Calculated properties

crystal; symmetry; theory; result
AgCuBr4; C2/c; r²SCAN+rVV10; "electron mass within layers 0.85 m_e; electron density of states mass 3.8 m_e; effective density of conduction states at 300 K 1.8e+20 per cm³; distance to the next conduction band of its spin 0.00 eV; hole mass 1.0 m_e; hole mass within layers 1.0 m_e"
MgFeO3; R-3; r²SCAN+U shifted to the HSE06 gap; "refractive index at 589 nm (across c) 3.78; refractive index at 589 nm (along c) 3.10"
AgInHfTe3; P21/m; r²SCAN+rVV10; "field gradient Vzz (Hf) -9.19 ×10²¹ V/m²; field gradient's asymmetry (Hf) 0.21; quadrupole coupling size (Hf) 748 MHz; highest NQR line (Hf) 160 MHz"
WIr2; Cmcm; DFT (r2SCAN); "absorption of a small sphere in water (400 to 700 nm) 7.2 μm²/μm³; absorption of a small sphere in water (700 to 1350 nm) 3.9 μm²/μm³"
C26H24Br2CuN4O8; P-1; r²SCAN+rVV10 shifted to the HSE06 gap; "refractive index at long wavelengths 1.72; electronic permittivity 2.96; refractive index at 589 nm 1.75; birefringence at long wavelengths 0.249; birefringence at 589 nm 0.273; Abbe number 31"
Ho2YbSe4; Pnma; r²SCAN+rVV10; "mean Bader basin volume (Ho) 15.9 Å³; mean Bader basin volume (Yb) 16.8 Å³; mean Bader basin volume (Se) 32.7 Å³"
SrPaO2N; I4/mcm; DFT (r2SCAN); "field gradient Vzz (O) -0.58 ×10²¹ V/m²; field gradient's asymmetry (O) 0.39; quadrupole coupling size (O) 0.357 MHz; highest NQR line (O) 0.104 MHz; field gradient Vzz (N) -3.08 ×10²¹ V/m²; field gradient's asymmetry (N) 0.00"
Sc2CuSi2; C2/m; DFT (r2SCAN); "mean Bader charge (Sc) 1.50 e; mean Bader charge (Cu) -0.62 e; mean Bader charge (Si) -1.19 e"